compound, space group, functional, remark, TO phonon at Γ [cm⁻¹], experimental value
pyrophanite (MnTiO₃), "R3̄, rhombohedral", B3LYP, the highest polar mode's, 683, -
B1 SrS, -, HSE06+D3, -, 199, zone-centre TO phonon = 194 cm⁻¹ (NaCl type)
rock-salt LiBr, -, SCAN, -, 149, zone-centre TO phonon = 170.9 cm⁻¹ (300 K)
orthorhombic Ta₃N₅, -, LDA, the highest polar mode's, 856, -